Calculated properties

CdBeSe2 (space group Pna21), interstitial H | the study of a defect (r2SCAN, against HSE06's band edges) | defect's formation energy in mid-gap, under the growth that favours it 2.08 eV